Simulation summary

Crystal; Case; Theory; Remark; Zn 1s BE shift (initial state only) vs. mean Zn BE of the defect-free film [eV]; Zn 1s binding energy shift without final-state effects, relative to the same atom in the absence of the defect [eV]
low-density non-crystalline InGaZnO₄ (mass density 4.75 g/cm³); "Zn atom (bonded to 4 O; 3.86 Å from the defect) at interstitial H (charge -1; as a hydroxyl; nearest metals Zn at 2.5 Å, In at 2.9 Å, Ga at 3.3 Å, Ga at 3.4 Å and Zn at 3.6 Å)"; r2SCAN; "not checked against measurements; a learned potential made the glass; it may ionize in a larger cell; metals trap two of the electrons, and in HSE06 such forms are almost never as stable as charge +1; without the cell's charged background, about 0.2 eV higher per unit of positive charge; with the core hole its sign may differ"; -0.13; 0.04